Formula; Space group; Functional; Net magnetic moment [μB/atom]
CrCo2Ir; Ama2; DFT-r2SCAN; 0.25
CsBe2NpCl8; R-3; r2SCAN+rVV10; 0.33